Simulation summary

thermal ALD of Ru on Ru(0001) from Ru(acac)2(CO)2, then AlH3(N(CH3)3), doses: 10 Pa for 2 s then 100 Pa for 10 s, with 5 s purges, acac: acetylacetonate
functional: a mean-field microkinetic model on r2SCAN+rVV10//rev-vdW-DF2 (worse than guessing on published processes)
remark: this model missed its lab check; the model has no sink for the precursor's carbon, so any that stays limits growth; the cycles deposit an excess of the co-reactant's metal, off the film's composition, with solid AlN favoured; the co-reactant alone keeps depositing its own metal
net growth per cycle (GPC) of Ru at 400 °C: 0.22 atoms/nm²